## GaF3(01-12) carrying one additional GaF3 formula unit, reaction Ga* + F* + HBr(g) → GaBr* + HF(g) at the added Ga atom (originally bonded to 6 F), 2.01 nm² supercell
rev-vdW-DF2//r2SCAN+rVV10 results
remark: not checked against measurements
ΔE_rxn for the ligand-uptake step: -0.47 eV

## amorphous ZrF4, reaction Zr(C2H5)* + F* + C2H6(g) → Zr(C2H5)2* + HF(g) at a top Zr atom (originally bonded to 6 F), 1.39 nm² cell
rev-vdW-DF2//r2SCAN+rVV10 results
remark: not checked against measurements; one site of one small amorphous model
ΔE_rxn for the ligand-uptake step: 2.54 eV

## SnF4(001), reaction Sn(OCH3)3* + F* + CH3OH(g) → Sn(OCH3)4* + HF(g) at a top Sn atom (originally bonded to 6 F), 1.65 nm² cell
ωB97M-V//r2SCAN+rVV10 results
remark: not checked against measurements; a state may be metastable
ΔE_rxn for the ligand-uptake step: 0.57 eV

## 5-coordinate surface site on α-AlF3(01-12), reaction Al(dmae)* + F* + Hdmae(g) → Al(dmae)2* + HF(g) (dmae = 2-dimethylaminoethoxide) at a top Al atom (originally bonded to 5 F), 1.92 nm² supercell
r2SCAN+rVV10 results
remark: not checked against measurements; a state may be metastable
ΔE_rxn for the ligand-uptake step: -0.42 eV

## surface-fluorinated bixbyite Y2O3(111) (F coverage: 3.1 atoms/nm²), reaction YH2* + F* + H2(g) → YH3* + HF(g) at a top Y atom (originally bonded to 3 O and 3 F), 1.94 nm² supercell
r2SCAN+rVV10 results
remark: not checked against measurements
ΔE_rxn for the ligand-uptake step: 2.48 eV

## fluorinated (-111) surface of monoclinic ZrO2 with 18.0 F atoms per nm², reaction Zr(CF3COO)3* + F* + CF3COOH(g) → Zr(CF3COO)4* + HF(g) at a top Zr atom (originally bonded to 6 F; already out on the surface, 6.4 Å from its lattice site), rebuilt surface structure, A_cell = 1.33 nm²
HSE06-D3(BJ)//r2SCAN+rVV10 results
remark: not checked against measurements; crowded by its periodic images; includes a rearrangement of the surface; the surface has many rebuilt forms, and lower ones may exist; the surface is metastable, as it has a lower form
ΔE_rxn for the ligand-uptake step: -0.33 eV

## sixfold-coordinated site on ScF3(100), reaction Sc* + pyridine(g) → Sc(py)* (py = pyridine) at a top Sc atom (originally bonded to 6 F), 1.62 nm² supercell
ωB97M-V//r2SCAN+rVV10 results
remark: not checked against measurements; a state may be metastable
ΔE_rxn for the ligand-uptake step: -1.48 eV

## GaN(0001) with Cl at three quarters of a monolayer relative to the top Ga layer, reaction Ga(acnac)* + Cl* + Hacnac(g) → Ga(acnac)2* + HCl(g) (acnac = 4-iminopent-2-en-2-olate) at a top Ga atom (originally bonded to 3 N and 2 Cl), 1.05 nm² supercell
ωB97M-V//r2SCAN+rVV10 results
remark: not checked against measurements; a state is an ion pair, not a neutral adsorbed molecule; a state may be metastable; crowded by its periodic images; the polar slab has an unscreened field
ΔE_rxn for the ligand-uptake step: 2.60 eV

## HfF4(-111), reaction Hf(CH3)2* + F* + CH4(g) → Hf(CH3)3* + HF(g) at a top Hf atom (originally bonded to 6 F), 1.78 nm² supercell
rev-vdW-DF2//r2SCAN+rVV10 results
remark: not checked against measurements
ΔE_rxn for the ligand-uptake step: 2.93 eV